Calculated properties

| Compound | Space group | Functional | Result | experimental value |
|---|---|---|---|---|
| PdPbBi | I4mm | DFT-r2SCAN | volume per atom 25.4 Å^3/atom | - |
| As2S3 | P63 | rev-vdW-DF2 | formation energy from the elements -0.14 eV atom⁻¹ | As2S3 (amorphous): formation enthalpy = -66.9 kJ/mol (298.15 K) |
| SiP4SeCl2 | #2 | r²SCAN+rVV10 | formation energy from the elements -0.53 eV atom⁻¹ | - |
| CrO2 | Pbcn | DFT-r2SCAN | modulus of elasticity in shear 127 GPa; elastic modulus 325 GPa | - |